Simulation summary

r2SCAN molecular dynamics run on Si0.5Ge0.5(100), with OH on each dimer's Si and H on its Ge, on alternate sides of the row, recoil ejection of GeH from the surface, kick along the outward normal to the group GeH as a whole, which has 1 Ge-Ge and 2 Ge-Si bonds to the surface and whose Ge lies 2.12 Å below the highest atom, 1.22 nm² cell at 0 K, one trajectory after a recoil of 8.166 eV finished: upward displacement of the GeH after 11.8 fs = 0.530 Å, upward displacement of the GeH after 23.8 fs = 1.02 Å, upward displacement of the GeH after 38.8 fs = 1.52 Å, upward displacement of the GeH after 57.32 fs = 2.00 Å, upward displacement of the GeH after 82.86 fs = 2.52 Å, upward displacement of the GeH after 112.17 fs = 3.02 Å